With r2SCAN+D3(BJ), we obtain for In substituting for Sn in Zr6AuSn in Pm-3 (1 in 4) a substitution energy of 0.59 eV. With GGA-PBEsol, we obtain for Sn substituting for V (site 2 of 2) in HfV2MoO10 in Pmn21 (1 in 4) a substitution energy of 6.18 eV.